Calculated properties

We ran DFT-r2SCAN on the recoil ejection of HfS from the surface of reconstructed bare m-HfO₂ (001) doped with S on O sites (2.8 nm⁻²) (HfS with its bridging ligands kicked collectively along the outward normal, 4 Hf–O + 1 Hf–S + 1 S–Hf bonds to the surface, Hf depth 1.16 Å below the top atom, cell area 1.06 nm², 0 K) and found that its avg. Bader charge (bonded Hf neighbors, pre-kick) is 2.48 e, its avg. Bader charge (bonded O neighbors, pre-kick) is -1.28 e and its avg. Bader charge (bonded S neighbors, pre-kick) is -1.21 e.